DFT-PBEsol predicts that ReTiNb$_2$ (space group P2/m) (+2.4% equibiaxial strain in (001)) (remark: without LO-TO splitting) has a highest zone-center phonon of 258 cm-1.

DFT-PBEsol predicts that cubic perovskite cesium lead fluoride (uniaxially strained by +1% along [001], zero transverse strain) (remark: without LO-TO splitting) has a highest zone-center phonon of 159 cm-1.